Compound  Space group  Theory  Remark  Result
B4ReY  Pbam, No. 55  DFT (r2SCAN)  -  intraband plasma frequency 2.40 eV; Fermi velocity v_F (rms) 2.97 ×10⁵ m/s; interconnect figure of merit ρλ 27.9 ×10⁻¹⁶ Ω m²; ω_p,min 1.80 eV; Drude plasma energy (maximum over directions) 2.80 eV; best-axis ρλ 21.0 ×10⁻¹⁶ Ω m²
Mg2N3Nb  C2/c, No. 15  DFT (r2SCAN)  -  bulk elastic modulus 155 GPa
Rh6RuTi  P4/mmm, No. 123  DFT (r2SCAN)  -  V/N 13.9 A^3/atom
Sc3PdAl3Ge2  P-62m  DFT (r2SCAN)  -  E_f -0.84 eV/atom
InMg2PtSr  I4mm, No. 107  DFT (r2SCAN)  -  volume-normalised absorption cross-section of a small spherical particle in water over 400–700 nm 31 μm²/μm³; volume-normalised absorption cross-section of a small spherical particle in water over 700–1350 nm 4.5 μm²/μm³
Y2InAl  P4/mmm  DFT (r2SCAN)  metallic, and in good metals electrons carry most of the heat  bulk modulus divided by modulus of rigidity 2.17; speed of longitudinal sound waves 4.40 km/s; transverse acoustic velocity 2.35 km/s; mean sound velocity v_m 2.63 km/s; Θ_D 268 K; lower limit of lattice thermal conductivity 0.59 W m⁻¹ K⁻¹
CdF6K3  P21/c, No. 14  DFT (r2SCAN)  -  mean Bader basin volume V_Bader of K 19.7 Å³; mean Bader basin volume V_Bader of Cd 12.9 Å³; mean Bader basin volume V_Bader of F 17.6 Å³
B2Fe5MnTa2  P4/mbm, No. 127  DFT (r2SCAN)  -  zz component of the Ta electric-field-gradient tensor in its principal axis system 11.5 ×10²¹ V/m²; asymmetry parameter of the electric field gradient at Ta 0.13; absolute value of eQV_zz/h at the tantalum nucleus 879 MHz; position of the highest-frequency peak in the tantalum NQR spectrum 188 MHz; zz component of the B electric-field-gradient tensor in its principal axis system -0.31 ×10²¹ V/m²; asymmetry parameter of the electric field gradient at B 0.21